DFT results

Task: estimate the harmonic transition-state theory on RPBE//rev-vdW-DF2 result for the surface reaction CH₃NC(CH₃)O* + O* ⟶ CH₃C(O)NCH₂* + OH* on the Ru(0001) slab.
Answer: lg(k_f/s⁻¹) at 200 °C, site-normalised, unit coverages -2.3, lg(k_f/s⁻¹) at 300 °C, site-normalised, unit coverages 0.3, lg(k_f/s⁻¹) at 400 °C, site-normalised, unit coverages 2.2 and log10 of the site-normalized backward rate constant in s⁻¹ at unit coverages, 300 °C 4.2

Q: What does harmonic transition-state theory on optB88-vdW//rev-vdW-DF2 give for the surface step cyclo[CH(SiCl)CHCHCHCH]* → (Cp)* + SiCl* on the Ru/Si-terminated CsCl-type RuSi(110) surface (remark: the same calculation in rev-vdW-DF2 missed its lab check on barriers)?
A: The base-10 logarithm of the forward reaction rate constant in s⁻¹ at 200 °C is 4.7, the base-10 logarithm of the forward reaction rate constant in s⁻¹ at 300 °C is 6.2, the base-10 logarithm of the forward reaction rate constant in s⁻¹ at 400 °C is 7.2 and the log10 of the site-normalized backward rate constant in s⁻¹ at unit coverages, 300 °C is 9.7.

Q: What does harmonic transition-state theory on RPBE//rev-vdW-DF2 give for SiCl₂I₂_ads → SiClI₂_ads + Cl_ads on silicon-terminated TaSi₂(101̄2) (remark: the reactant is unbound in this method, so this means little)?
A: The base-10 logarithm of the forward reaction rate constant in s⁻¹ at 200 °C is 6.8, the base-10 logarithm of the forward reaction rate constant in s⁻¹ at 300 °C is 7.8 and the base-10 logarithm of the forward reaction rate constant in s⁻¹ at 400 °C is 8.4.

Task: estimate the harmonic transition-state theory on RPBE//rev-vdW-DF2 result for the reaction CH2NCCH* → CH2NCC* + H* on Ni/Si-terminated NiSi(111) (remark: the surface itself rearranges; the barrier may be too low, as DFT didn't follow the whole path).
Answer: base-10 logarithm of the forward reaction rate constant in s⁻¹ at 200 °C -3.8, base-10 logarithm of the forward reaction rate constant in s⁻¹ at 300 °C -0.8, base-10 logarithm of the forward reaction rate constant in s⁻¹ at 400 °C 1.3, log10 of the site-normalized backward rate constant in s⁻¹ at unit coverages, 300 °C 3.9 and log10 of the fraction of gas-phase collisions with the surface that lead to reaction at 300 °C 0.0